Calculated properties

Task: estimate the LDA result for NaVWO₆ [P1].
Answer: mass per unit volume 5.70 g/cc

Q: What does r2SCAN give for Pt₃PbP [P4mm]?
A: The volume per atom is 18.4 Å³ per atom.

Task: estimate the r2SCAN+rVV10 result for K₂TiS₂F₂ [C2/m].
Answer: volume per atom 19.4 Å³ per atom

Q: What does r2SCAN give for wurtz-stannite Cu₂HgSiS₄?
A: The CBM effective mass is 0.23 mₑ.